Simulation summary

We ran DFT-LDA on a (110)-oriented surface of ordered CuS₀.₅Te₀.₅ (I4̄2d) (3.9 Å thick) and found that its calculated electronic band gap is 0.00 eV.